Q: What does r²SCAN+rVV10//rev-vdW-DF2 give for adsorbed SiClCH₃ on the Mo–Si-terminated t-MoSi₂(110) surface (t = tetragonal) (remark: the same calculation in rev-vdW-DF2 missed its lab check)?
A: The formation energy with CH₄(g), SiH₄(g), HCl(g) and H₂(g) as reference species is -1.76 eV.

Task: estimate the DD-PBE0 on HSE06 geometries result for the oxygen-carbon pair (O_N–C_N) in boron nitride (#216) (charge +1, spin 1/2, about C1 symmetry, nucleus: B with 1 C at 1.53 Å, 2 N at 1.53 to 1.54 Å and 1 O at 1.67 Å, 1.53 Å from the atom with the most spin).
Answer: isotropic component of the boron-11 hyperfine interaction -15.1 MHz, ¹¹B anisotropic hyperfine constant b (A∥ = a + 2b) 1.86 MHz, nuclear quadrupole coupling constant of ¹¹B 3.01 MHz and spin density integrated over the atom's Voronoi cell 0.001 electrons

Task: estimate the HSE06 on r²SCAN geometries result for interstitial Be at the Ga core of the 30° Shockley partial in GaSb (F-43m) (Burgers vector 1/6⟨112⟩, line along ⟨110⟩, glide plane (111), core structure: glide set, with its core atoms paired along the line, one defect per 17.3 Å of line) (remark: the same calculation in r2SCAN missed its lab check in Si; an electronic state is unsure).
Answer: Eb to the dislocation (Eb > 0 attractive), EF − E_VBM = 0.1 eV 1.12 eV and Eb to the dislocation (Eb > 0 attractive), EF − E_VBM = 0.69 eV 0.82 eV

Q: What does r2SCAN give for antipolar orthorhombic (Pbca) ZrO₂ with Al on 6.25% of the cation sites and compensating vacancies on 1.56% of the O sites, the dopants filling adjacent cation planes in turn normal to the polar phase's b axis (fully relaxed Zr₃₀Al₂O₆₃ supercell) (remark: not checked against measurements)?
A: The total energy relative to the ferroelectric orthorhombic phase (Pca21) is 9.4 meV per formula unit.

Task: estimate the HSE06-D3(BJ)//r²SCAN+rVV10 result for the etch step CH2F2(g) → CH2F (on 1 O and 1 Zn) + F (on 1 Zn), with the surface's Zn-O formed, and Zn-O parted (CH2F2 breaking its C-F bond) on wurtzite-phase ZnO (10-10) surface without adsorbates (1.34 nm² slab model).
Answer: computed Eg of the thin slab before reaction, surface states included 2.51 eV, E_HOMO − E_vac of the slab before reaction -6.72 eV, lowest unoccupied orbital energy of the initial slab on the absolute vacuum scale -4.21 eV, computed E_gap (thin slab, incl. surface states, TS) 2.53 eV and computed electronic band gap of the product-adsorbed thin slab, with surface states included 2.56 eV

Q: What does r2SCAN give for substitutional silicon on the yttrium site (Si_Y) in cubic yttria (#206) (charge +2, C1 but nearly C2 symmetry, local vibrational mode: the 4th highest of 4, mostly of atoms other than the defect's Si) (remark: its lab check passed, but had no case like this)?
A: The Δω_harm (²⁸Si→³⁰Si at defect Si) is -2.6 cm^-1.

Q: What does HSE06 ΔSCF give for an N atom (bonded to 1 Al at 1.90 Å and 3 Ga at 1.94 to 1.97 Å; 3.2 Å from the defect's centre; 1.6 Å into the Al0.25Ga0.75N from the interface at the N face (000-1) of GaN) at an N vacancy (charge +1; 1.6 Å into the Al0.25Ga0.75N from the interface at the N face (000-1) of GaN) in a stack of epitaxial Al₀.₂₅Ga₀.₇₅N constrained to the in-plane lattice of its GaN(0001) substrate (remark: atoms' shifts narrowly missed their lab check; one small model of the interface; the alloy is an ordered stand-in)?
A: The change in the same atom's N 1s binding energy on introducing the defect is 0.42 eV.

Task: estimate the r²SCAN molecular dynamics result for one impact of a neutral 35 eV Ar atom on pristine (100) facet of MgO (θ = 0°, impact point 0.1 Å from the topmost atom, O, trajectory 0.09 Å from top-level O and 0.10 Å from Mg lying 2.1 Å beneath the top, T = 0 K, depth measured downward from the host's top atom, negative above it) (remark: one trajectory, not a mean).
Answer: projectile depth in the 1 fs snapshot -3.52 Å, projectile depth in the 6 fs snapshot -2.87 Å, projectile depth in the 11 fs snapshot -2.22 Å, projectile depth in the 16.3 fs snapshot -1.58 Å, projectile depth in the 19.9 fs snapshot -1.20 Å and projectile depth in the 23.9 fs snapshot -0.89 Å

Q: What does r2SCAN give for F trapped at a vacancy of N in Ta5N6 (P63/mcm) (F next to 4 Ta and 4 N) (remark: the real crystal is probably full of vacancies, unlike this ideal one)?
A: The minimum F-Ta distance is 2.24 Å, the minimum F-N distance is 2.52 Å and the F offset from the closest perfect-lattice N position (a vacancy) is 0.94 Å.

Task: estimate the rev-vdW-DF2//r²SCAN+rVV10 result for the removal of one surface atom as NH3(g) on GaN (10-10) slab with every top Ga bonded to one NH₂ and every top N to one H, plus 8.1 adsorbed HCl per nm² (A = 0.99 nm² per surface cell) (remark: not checked against measurements; an upper bound).
Answer: E_removal (easiest site found, any ligands from the surface) 0.62 eV

Task: estimate the r²SCAN ΔSCF on r²SCAN+rVV10 geometries result for a C atom (in C10H29N5Ta; bonded to 3 H and N; C-N 1.51 Å; one of 2 alike) of reacted Ta(NMe2)5 (split into C8H23N4Ta (on N and Si), H (on N) and C2H6N (on Si)) on clean (0001) surface of β-Si₃N₄ (surface coverage 0.67 nm⁻²) (remark: not checked against measurements; the surface is metastable, as it has a lower form; other products may be lower).
Answer: C 1s CLS relative to the C bound to 3 H and N in gas-phase PDMAT -0.30 eV, initial-state part of the C 1s shift (relative to C bonded to 3 H and N in gaseous Ta(NMe2)5) 0.89 eV and final-state (screening) part of the C 1s shift (relative to C bonded to 3 H and N in gaseous Ta(NMe2)5) -1.19 eV

Task: estimate the PBEsol result for the band of the antisymmetric C-H stretch of CH3 bonded to Si (2 modes per cell) at the reacting site after the step SiH3CH3(g) → SiH3* + CH3* (at two bonded surface atoms (bare Si and bare Si)) on otherwise H-terminated Si(110) (A_cell = 1.3 nm²) (remark: the product may have lower forms).
Answer: harmonic vibrational frequency (intensity-weighted average) 3035 cm^-1

Task: estimate the RPBE on r²SCAN geometries result for amorphous Ni₅₀Ta₅₀ with one Ni atom replaced by Si (mean value over the sites sampled) (remark: the same calculation in r2SCAN missed its lab check; a learned potential made the glass; only 2 sites gave a value; sites were chosen for an easy hop of the host's atom).
Answer: vacancy-hop activation energy relative to Ni self-diffusion (migration barrier difference minus binding energy) -0.03 eV

Task: estimate the rev-vdW-DF2 result for HCHO adsorbed on Ti₅Si₃(0001) exposing both Si and Ti atoms (remark: the program warned about an electronic state).
Answer: nearest surface Ti distance from adsorbate C 2.14 Å, nearest surface Ti distance from adsorbate O 2.04 Å, length of the C–H bond in the adsorbed state 1.10 Å and length of the C–O bond in the adsorbed state 1.45 Å

Q: What does HSE06 give for the zirconium-silicon pair (Zr_Al–Si_Al) in aluminum nitride (charge 0, spin 1, about C1 symmetry, nucleus: Al with 4 N at 1.87 to 1.92 Å, 2.88 Å from the atom with the most spin) (remark: the isotropic part lacks core polarization)?
A: The isotropic hyperfine parameter a for ²⁷Al is 7.05 MHz and the ²⁷Al anisotropic hyperfine constant b (A∥ = a + 2b) is 0.60 MHz.

Task: estimate the r²SCAN molecular dynamics result for the recoil ejection of S from the surface of initially adsorbate-free Mo(100) slab with S added at an areal density of 15.2 nm⁻² (S recoil perpendicular to and away from the surface, outermost site, 3 S–Mo surface bonds, cell area 0.79 nm², 0 K) (remark: this method missed its lab check on differences between elements' cohesive energies; from the kinematics of one elastic head-on hit from behind, so not a sputtering threshold).
Answer: minimum He projectile energy E_min for the threshold recoil 15.7 eV, minimum Ne projectile energy E_min for the threshold recoil 6.54 eV, minimum Ar projectile energy E_min for the threshold recoil 6.27 eV, minimum Kr projectile energy E_min for the threshold recoil 7.74 eV, minimum Xe projectile energy E_min for the threshold recoil 9.82 eV and electron energy at which the maximum energy transfer T_max equals the threshold recoil energy 83.7 keV